{"compound": "CsK2As(100) surface", "space_group": "Fm-3m", "method": "r²SCAN+rVV10", "remark": "may be polar", "surface formation energy [J/m2]": 0.56}
{"compound": "Sr2PaP3", "space_group": "C2/m", "method": "DFT-r2SCAN", "optical dielectric constant": 9.90}
{"compound": "Ba13La2Ti16O48", "space_group": "R3m", "method": "r²SCAN, of the electrons alone, at long wavelengths", "n": 2.325, "n_max − n_min": 0.083}
{"compound": "Mn2WSi", "space_group": "Fm-3m", "method": "DFT-PBEsol", "atomic volume [Å³ per atom]": 11.8}
{"compound": "Al6WO12", "space_group": "P1", "method": "DFT-HSE06", "calculated band gap Eg [eV]": 4.33}
{"compound": "Mg2GeO4", "space_group": "I-42d", "system": "temperature: 300", "method": "DFT-r2SCAN", "max. principal κL (300 K, BTE, r2SCAN) [W m-1 K-1]": 14.88, "κL (avg., isotopically pure, 300 K, r2SCAN-BTE) [W m-1 K-1]": 14.98, "r2SCAN BTE 4ph share of heat-carrying phonon scattering at T = 300 K [%]": 4.0, "Λ50 at 300 K (phonon BTE, r2SCAN) [nm]": 32.1, "BTE-calculated LTC along the a axis at 300 K using r2SCAN [W m-1 K-1]": 14.53, "lattice thermal conductivity along the b axis at 300 K (BTE, r2SCAN) [W m-1 K-1]": 14.53}
{"compound": "GaAlI4", "space_group": "Pna21", "method": "DFT-r2SCAN", "rigidity modulus [GPa]": 4, "elastic modulus [GPa]": 9}
{"compound": "Y2ScAlO(001) surface", "space_group": "P4/mmm", "method": "DFT-r2SCAN", "surface formation energy [J/m2]": 1.32}